Computed values

formula  case  functional  remark  result
HfO2:Sc,F (P21/c monoclinic) with 12.5% cation-site Sc and 6.25% anion-site F  fully relaxed, single Hf28Sc4O60F4 SQS  DFT (PBEsol)  not checked against measurements  tr(ε∞)/3 4.80
vacuum-separated Hf0.5Zr0.5O2 (111) slab containing 5 cation planes and constructed from the nonpolar orthorhombic structure (space group Pbcn)  Miller indices referred to a 4.9 × 5.7 × 5.2 Å cell, alternating Hf and Zr planes, under +1.5% biaxial strain, clean surfaces  one-shot HSE06 on r2SCAN+rVV10 orbitals and geometries  this method missed its lab check; the k-mesh can miss a band edge  ionization energy (IE) from the bulk VBM to the higher of the two faces' vacuum levels 8.43 eV; bulk-referenced IP of the surface with the lower vacuum energy 8.32 eV
alpha-alumina  complex formed by nitrogen at the oxygen position and nitrogen at the oxygen position (N(O)–N(O)), charge +2, spin 1, about C1 symmetry, nucleus: Al with 5 O at 1.79 to 1.98 Å and 1 N at 2.25 Å, 2.25 Å from the atom with the most spin  HSE06 hybrid DFT  the isotropic part lacks core polarization  smallest-magnitude principal value of the ²⁷Al hyperfine tensor 5.42 MHz; ²⁷Al principal hyperfine constant Aii (middle in magnitude) 5.68 MHz; largest-magnitude principal value of the ²⁷Al hyperfine tensor 13.3 MHz
Si-Si bond cleavage in SiH(OSiH3)2-SiH3 (a cluster model of the native oxide on silicon) by HF2⁻ in aqueous solution  3 extra explicit H2O, [etchant] = 1 M, associative pathway  ωB97M-V/SMD//B3LYP-D4  this method missed its lab check  Eel(reactant complex) − Eel(separated reactants) -31.4 kJ mol⁻¹; electronic energy change from the separated reactants to the first intermediate (adduct) -39.3 kJ mol⁻¹; electronic energy of the post-cleavage intermediate Int2 (new ligand on the central atom) relative to the separated-reactant asymptote -17.4 kJ mol⁻¹; relative electronic energy of TS3 (transfer of 2 H, separated reactants = 0) -6.3 kJ mol⁻¹; ΔE_elec of the product complex vs. separated reactants -196.3 kJ mol⁻¹
Si28B6P4O75 model of BPSG with three B and two P for every 14 Si  one Xe atom, TS at the diffusion bottleneck of one supercell, ring containing 7 Si, 1 B, 3 P and 11 O, centred 2.22 Å from the nearest atom of the undistorted network, closest approach Xe···O 2.84 Å  r2SCAN+rVV10  the glass is a bond-switching model  rigid-host harmonic ω_max of the guest 150 cm^-1; harmonic vibrational frequency of the guest's 2nd highest mode with the glass atoms frozen 60 cm^-1
gas-phase reaction SnMe3(OiPr) → SnHMe3 + Me2CO  -  PBE0-D3(BJ)  not checked against measurements  ΔH_298K for the reaction 81.4 kJ mol⁻¹; entropy of reaction, ΔS_rxn (T = 298 K, P = 1 bar) 167 J/(mol K)
aqueous-phase Ge–O bond cleavage by H2O in the Ge(OH)3-OSi(OH)3 model cluster for the oxide of SiGe  extra explicit H2O: 3, medium: pure water, mechanism: associative  LC-ωPBE-D3(BJ)/SMD//B3LYP-D4  this method missed its lab check; the change with temperature is unreliable  log10 of the Eyring rate constant per bond (s⁻¹) in pure water at 80 °C 3.3; log10 of the Eyring rate constant per bond (s⁻¹) in pure water at 160 °C 3.0
second intermediate in the aqueous cleavage of the Si-N bond of Si(OSiH3)3-NHSiH3 (a cluster model of silicon oxynitride) by OH⁻  3 further explicit waters, etchant at 1 mol/L, associative path; at this point: adduct  B3LYP-D4/C-PCM  -  Si–N distance to the leaving group 2.022 angstrom
a-InGaZnO4 (low density, 5.53 g/cc)  O atom (bonded to 1 Ga and 2 Zn; to 1 Ga and 3 Zn without the defect; 3.32 Å from the defect) at interstitial H (charge +1; as a hydroxyl; nearest metals In at 2.5 Å, Zn at 2.6 Å, In at 2.6 Å, Zn at 2.7 Å and Ga at 2.9 Å)  HSE06 on r2SCAN geometries  such values missed their lab check; a learned potential made the glass; includes a lasting rearrangement of the glass  ¹⁷O NMR quadrupolar coupling parameter C_Q 4.48 MHz
amorphous In-Ga-Zn oxide (In:Ga:Zn = 2:2:1)  12 non-hydroxyl O atoms (those within 4 Å of the defect) at interstitial H (charge +1; as a hydroxyl; nearest metals Zn at 2.4 Å, Zn at 2.4 Å, In at 2.7 Å, In at 3.4 Å and Ga at 3.5 Å)  r2SCAN meta-GGA  not checked against measurements; a learned potential made the glass; without the cell's charged background, about 0.2 eV higher per unit of positive charge  mean initial-state ΔEB(O 1s) relative to the same atoms with no defect 0.11 eV
α-cristobalite SiO2(101) with 4.9 single silanols per nm²  band of the rock of CH3 bonded to C (2 modes per cell) at the reacting site after the step O-H* + Ru(EtCp)(dmpd) → O-Ru(EtCp)* + Hdmpd (dmpd = 2,4-dimethylpentadienyl), 1.6 nm² cell  r2SCAN+rVV10  such values missed their lab check in r2SCAN+rVV10; the product may have lower forms  ω_harm (intensity-weighted mean) 1077 cm^-1; harmonic vibrational frequency upon H-to-D isotopic substitution 889 cm^-1
gaseous OsH⁻  triplet, anion of: osmium monohydride  ωB97X-D3(BJ)  a ground state's spin is unsure  zero-point energy 0.127 eV; harmonic wavenumber (ωe) 2048 cm^-1
aqueous conversion of [Ru(H2P2O7)(H2O)5]⁺ (octahedral, doublet, ligand bound by 1 phosphoryl O, protonated at phosphoryl O ×2) to [Ru(H2P2O7)(H2O)4]⁺ (octahedral, doublet, ligand bound by 2 phosphoryl O, protonated at phosphoryl O ×2)  balanced by liquid water; ligand, in any protonation state: pyrophosphate  LC-ωPBE-D3(BJ)/SMD//B3LYP-D4 with no outer waters  not checked against measurements  standard-state Gibbs free energy change (25 °C) -15.9 kJ mol⁻¹
4H-silicon carbide  indium at the carbon position (In(C)), substitutional site 2b, coordination number 4 with Si ligands, mean bond length at the site 1.88 Å  HSE06 hybrid DFT  not checked against measurements  lower end of the stable charge-state range -1 e
CH3OH adsorbed on the (0001) face of ruthenium with an existing adlayer of 1.3 EtCp/nm²  periodic surface cell of 1.59 square nanometres  RPBE//rev-vdW-DF2  the same calculation in rev-vdW-DF2 missed its lab check on clean surfaces; the clean surface's cell may differ in width  weakening of adsorption relative to the clean surface (positive if weaker) 0.10 eV
substrate-free ultrathin film of anatase-type TiO2 (parent space group I41/amd, (112) orientation, 6 cation layers)  H2O coverage of 2 per 29 Å² on each side  HSE06 on r2SCAN+rVV10 geometries  this method missed its lab check; sensitive to the arrangement of H; the k-mesh can miss a band edge  IP (bulk VBM, average of both sides) 7.31 eV
MoF5* → MoF4* + F* on Mo(111)  -  RPBE//rev-vdW-DF2  it probably has a faster way to split; no saddle, as the path falls straight to the products; a reactant or product has no intact minimum; further bonds break past the saddle  peak energy of the proposed reaction pathway with respect to the adsorbed reactant 0.15 eV; highest energy on the proposed pathway, relative to the vapour-phase reactant -3.31 eV
fifth transition state in the aqueous cleavage of the Y-O bond of Y(OH)2(H2O)-OY(OH)2(H2O) (a cluster model of Y2O3) by H3PO4  3 further explicit waters, etchant at 1 mol/L, a path on which the metal first binds the new group; at this point: Y-O breaks  ωB97M-V/SMD//B3LYP-D4  -  Wiberg index of the scissile Y–O bond to the leaving group 0.09; IAO partial charge of the central Y 1.59 e; IAO atomic charge on the departing O atom -0.86 e
H_i in a-In-Ga-Zn-O (In:Ga:Zn = 1:3:6)  realization no. 6 of the 154-atom cell  r2SCAN meta-GGA  a learned potential made the glass; not checked against measurements  mean energy over all O sites relative to the most stable form found, charge +1 0.58 eV; energy standard deviation across all O sites, charge +1 0.37 eV
amorphous In-Ga-Zn-O (In:Ga:Zn = 3:2:1)  In atom (bonded to 6 O; to 5 O without the defect; 3.11 Å from the defect) at interstitial H (charge -1; as a hydroxyl; nearest metals Zn at 2.5 Å, Ga at 2.5 Å, In at 2.7 Å, In at 2.8 Å and Ga at 3.0 Å)  r2SCAN meta-GGA  not checked against measurements; a learned potential made the glass; metals trap two of the electrons, and in HSE06 such forms are almost never as stable as charge +1; without the cell's charged background, about 0.2 eV higher per unit of positive charge; with the core hole its sign may differ  initial-state In 1s core-level binding energy shift relative to the In average in the defect-free film -0.01 eV; initial-state chemical shift of the In 1s XPS binding energy from the same atom's defect-free value -0.04 eV
amorphous In-Ga-Zn-O (In:Ga:Zn = 3:1:1)  Zn atom (bonded to 5 O; 3.35 Å from the defect) at an O vacancy (charge +2; the missing O was bonded to 2 In and 2 Zn; nearest metals In at 2.0 Å, Zn at 2.3 Å, Zn at 2.3 Å, In at 3.0 Å and Zn at 3.4 Å)  LAK on r2SCAN geometries  such values missed their lab check; a learned potential made the glass; includes a lasting rearrangement of the glass  ⁶⁷Zn quadrupolar coupling constant C_Q -15.1 MHz
RhCl3 + B → RhCl2 + BCl reaction with all species adsorbed on Rh(111)  -  harmonic transition-state theory on rev-vdW-DF2  this method missed its lab check on barriers  log10(kf/s⁻¹) at 200 °C, per site at unit coverages 7.8; log10(kf/s⁻¹) at 300 °C, per site at unit coverages 8.6; log10(kf/s⁻¹) at 400 °C, per site at unit coverages 9.2; lg(k_rev/s⁻¹) at 300 °C, site-normalised, unit coverages 3.8
clean RuAl(110) surface  surface Ru atom (bonded to 6 Al and 4 Ru, and to C of the adsorbate; 0.1 Å above the adsorbate-free surface's top heavy atom) beside reacted GaMe3 (split into CH3Ga (on Ru), CH3 (on Ru) and CH3 (on Al and Ru)), areal coverage of 1.00 per square nanometer  PBEsol ΔSCF on r2SCAN+rVV10 geometries  its lab check passed, but had no case like this; other products may be lower  Ru 3d5/2 binding energy shift relative to the substrate peak 0.12 eV
amorphous In-Ga-Zn oxide (In:Ga:Zn = 1:1:4)  Zn atom (bonded to 4 O; 3.86 Å from the defect) at interstitial H (charge -1; as a hydroxyl; nearest metals Zn at 2.5 Å, Zn at 2.5 Å, Zn at 2.5 Å, Zn at 2.6 Å and Zn at 3.1 Å)  r2SCAN meta-GGA  not checked against measurements; a learned potential made the glass; metals trap two of the electrons, and in HSE06 such forms are almost never as stable as charge +1; without the cell's charged background, about 0.2 eV higher per unit of positive charge; with the core hole its sign may differ  initial-state Zn 1s core-level binding energy shift relative to the Zn average in the defect-free film 0.31 eV; initial-state chemical shift of the Zn 1s XPS binding energy from the same atom's defect-free value -0.21 eV